First-principles data

Formula & Space group & Case & Method & δIS(¹¹⁹Sn) [mm/s] \\
\hline
MAX-phase Hf2SnN & - & element: Sn & r²SCAN, calibrated & 1.93 \\
Y3Ni6Sn5 & Immm, orthorhombic & element: Sn & r²SCAN, calibrated & 1.67 \\
Pd3Sn4 & C2/m, monoclinic & element: Sn & r²SCAN, calibrated & 2.07 \\
NiAgSn2 & P-3m1 & element: Sn & r²SCAN+rVV10, calibrated & 1.96 \\